Calculated properties

Q: What does r2SCAN on HSE06 geometries give for a vacancy of Si in zinc-blende SiGe (F-43m) (an ordered alloy, charge -2, spin 1, about C3v symmetry, nucleus: Ge with 3 Si at 2.41 to 2.44 Å, with the most spin, mean of 3 alike) (remark: the ground state is unsure; the isotropic part lacks core polarization)?
A: The isotropic ⁷³Ge hyperfine constant is -103 MHz and the ⁷³Ge axial hyperfine parameter b (defined by A∥ = a + 2b) is -6.15 MHz.

Task: estimate the PBEsol on HSE06 geometries result for Ge$_{i}$ in diamond-cubic germanium (at the measured lattice, charge +1, spin 1/2, about Cs symmetry, nucleus: Ge with 4 Ge at 2.41 to 2.55 Å, part of the defect and with the most spin) (remark: this charge is never the stable one; the isotropic part lacks core polarization).
Answer: isotropic ⁷³Ge hyperfine constant -48.3 MHz and ⁷³Ge axial hyperfine parameter b (defined by A∥ = a + 2b) -14.6 MHz